First-principles data

Within r2SCAN, LaMgPdSi₂ (space group P4/nmm) is found to have an incompressibility of 90 GPa. CaRu₄Bi₁₂ (space group Im3̄) was studied in r2SCAN (remark: the magnetic order is undecided), where its maximum magnetic moment on an individual atom equals 0.07 μB, its magnetisation μ0M equals 0.01 T, its Fermi-level spin polarization magnitude equals 11 % and its energy gain of the FM state over the most stable alternative spin configuration equals 1 meV per magnetic atom. Within the study of a defect (r2SCAN, against HSE06's band edges), aluminum-site beryllium in YAl₇N₈ (space group Cm) is found to have a defect formation energy at mid-gap under the most favorable growth conditions of 1.17 eV. Within r2SCAN+rVV10, Ti₂Re (space group P3̄m1) is found to have an incompressibility of 195 GPa. a CuGe₁₂Si₁₆P₃(010) slab (space group P1) was studied in r2SCAN, where its E_surf equals 1.2 J/m². Within r2SCAN, K3BiAs6Se12 (space group P-3) is found to have an electronic part of the relative permittivity at the r²SCAN level of 7.52. Within PBEsol, TiCoSi (space group Pnma) is found to have an incompressibility of 198 GPa. Nd₂Ta₂O₇Cl₂ (space group C2/m) was studied in r2SCAN, where its theoretical density equals 7.23 g/cm³ and its ΔE vs. competing phases equals -16 meV/atom.